Calculated properties

According to hybrid DFT (HSE06), the (C_O–Ga_In) defect complex in c-indium oxide (charge +3, spin 1/2, on the In site with 6 O at a mean 2.19 Å, about C1 symmetry, nucleus: In with 5 O at 2.08 to 2.19 Å, 4.11 Å from the atom with the most spin) (remark: probably depends on the cell's size; the isotropic part lacks core polarization) has an A(¹¹⁵In) principal value (smallest in magnitude) of 600 MHz, an A(¹¹⁵In) principal value (second largest in magnitude) of 601 MHz and a principal ¹¹⁵In hyperfine coupling constant of largest magnitude of 630 MHz.